{"compound": "YAlO3", "space_group": "Pnma", "measured": "static permittivity = 16 (298 K)", "method": "r2SCANh", "static dielectric constant κ": 16.3}
{"compound": "defect chalcopyrite ZnGa2S4", "method": "PBE0", "calculated lowest direct bandgap [eV]": 4.18}
{"compound": "karrooite (MgTi2O5)", "method": "optB86b-vdW", "elastic stiffness coefficient c33 [GPa]": 252, "elastic stiffness coefficient c44 [GPa]": 77.5, "elastic stiffness coefficient c66 [GPa]": 51.2}
{"compound": "MnPSe3", "space_group": "R-3", "method": "vdW-DF3-opt2", "formation energy from the elements [eV per atom]": -0.23}